Simulation summary

Crystal & Symmetry & Case & Method & Remark & Result \\
\hline
Nb2AlC MAX phase & P63/mmc & neutral Al vacancy, 32-atom cell & GGA-PBEsol & - & density of states within about 0.4 eV of the Fermi level 0.460 states/eV per atom \\
Ge$_{2}$Mo$_{3}$Si$_{4}$ & C2/m, #12 & - & PET-OMat-S (machine-learned potential) & without LO-TO splitting & highest zone-center phonon 396 cm-1 \\
molybdenum & - & (001)-oriented slab, t ≈ 11 Å, outermost Mo atoms replaced with Ti & GGA-PBEsol & - & density of states within about 0.2 eV of the Fermi level 0.957 states/eV per atom \\
BiSb3Te6 & Pm & sheet, 1 layer & PBE+D3(BJ) & doubtful & hole mass (harmonic mean over directions) 0.271 m_e \\
C$_{2}$SiW & R3m, #160 & substitutional Cr impurity at the W site ($\mathrm{Cr_{W}}$), 1/7 substitution & AM05 & - & density of states within about 0.4 eV of the Fermi level 0.421 states/eV per atom; spin polarisation near the Fermi level 8.93 %; net spin moment of the cell 1.521 μB; largest spin moment on one atom 1.375 μB \\
Ag$_{2}$In$_{3}$(10-10) surface & P-3m1, #164 & thickness t = 12.2 Å & LDA & - & density of states within about 0.2 eV of the Fermi level 0.477 states/eV per atom \\
CdS$_{2}$SeZn$_{2}$(100) surface & Imm2, #44 & thickness t = 4.0 Å & GGA-PBE & - & ionization potential 5.83 eV \\
calcite-type nitrate of soda & - & substitutional Cl impurity at the O site ($\mathrm{Cl_{O}}$), with 4.17% chlorine & HSE06@PBE & - & computed gap between filled and empty levels 2.615 eV; net spin moment of the cell 1 μB; largest spin moment on one atom 0.178 μB \\